Calculated properties

Within r2SCAN, Cs2NaTiF6(110) surface (space group Fm-3m) (9.3 Å thick layer) is found to have a conduction band minimum below the vacuum level of 2.10 eV.
Mg-site Mo (MoMg) (site 2 of 3) in wadsleyite (Mg2SiO4) (space group Imma) (1 out of 16) was studied in AK13, where its total spin magnetic moment of the cell equals 1.997 μ_B.
Ir3InAl2 (space group P4/mmm) was studied in PET-MAD-S 1.6 (machine-learned potential), where its heat of formation equals -0.73 eV atom⁻¹.
Al-site Tl (TlAl) in YGaAl2 (space group P4/mmm) (1 out of 16) was studied in HSE06, where its substitution energy equals 0.56 eV.
The (110) surface of Ti4RuAg (space group P4/mmm) (6.4 Å film) was studied in r2SCAN, where its electron work function equals 4.12 eV.
Within r2SCAN, ordered Sn0.25Ge0.75S0.5Te0.5 (space group Pm) is found to have a theoretical largest energy gap near the Fermi level of 0.296 eV and a theoretical energy separation between the highest filled and lowest empty states of 0.296 eV.
A (010)-oriented slab of LaIrAl (around 8 Å in thickness, indices relative to the ordered structure's axes, outermost Al exchanged for Sb) was studied in PBEsol, where its electron work function equals 3.43 eV.
Within r2SCAN, O-site P (PO) (site 4 of 4) in SrAl4O7 (space group C2/c) (1 out of 14) is found to have a total spin magnetic moment of the cell of 1 μ_B and a largest atomic spin magnetic moment of 0.398 μ_B.